{"formula": "CH₃C(O)₂CHC(CH₃)O* → acac* + O* on the Ru(0001) surface", "case": "acac: acetylacetonate", "xc": "harmonic transition-state theory on r2SCAN+rVV10//rev-vdW-DF2", "remark": "the same calculation in rev-vdW-DF2 missed its lab check on barriers", "log10 of the forward rate constant in s⁻¹ (200 °C)": 11.5, "log10 of the forward rate constant in s⁻¹ (300 °C)": 11.9, "log10 of the forward rate constant in s⁻¹ (400 °C)": 12.1, "log10 of the backward rate constant in s⁻¹ (300 °C, per site at unit coverages)": 0.9}
{"formula": "reaction Ni(EtCp)2* + H* → Ni(EtCp)* + EtCpH* on Al/Ni-terminated NiAl(110)", "case": "EtCpH: 1-ethylcyclopentadiene", "xc": "harmonic transition-state theory on rev-vdW-DF2", "remark": "this method missed its lab check on barriers; the path may rise further; only an estimate, as no saddle converged", "log10 of the forward rate constant in s⁻¹ (200 °C, per site at unit coverages)": 2.0, "log10 of the forward rate constant in s⁻¹ (300 °C, per site at unit coverages)": 4.1, "log10 of the forward rate constant in s⁻¹ (400 °C, per site at unit coverages)": 5.5, "log10 of the backward rate constant in s⁻¹ (300 °C, per site at unit coverages)": -7.7}
{"formula": "the reaction SiClF3* → SiF3* + Cl* on Si-terminated hexagonal MoSi2(10-11)", "xc": "harmonic transition-state theory on r2SCAN+rVV10//rev-vdW-DF2", "remark": "the same calculation in rev-vdW-DF2 missed its lab check on barriers", "log10 of the forward rate constant in s⁻¹ (200 °C)": 3.7, "log10 of the forward rate constant in s⁻¹ (300 °C)": 5.1, "log10 of the forward rate constant in s⁻¹ (400 °C)": 6.2, "log10 of the backward rate constant in s⁻¹ (300 °C, per site at unit coverages)": -2.2, "log10 of the reaction probability per collision from the gas (300 °C)": -8.2}
{"formula": "AlHCl* → AlCl* + H* on Co(0001)", "xc": "harmonic transition-state theory on rev-vdW-DF2", "remark": "this method missed its lab check on barriers; the saddle is mainly another motion than the bond's breaking", "log10 of the forward rate constant in s⁻¹ (200 °C)": 10.5, "log10 of the forward rate constant in s⁻¹ (300 °C)": 10.9, "log10 of the forward rate constant in s⁻¹ (400 °C)": 11.1, "log10 of the backward rate constant in s⁻¹ (300 °C, per site at unit coverages)": 4.0}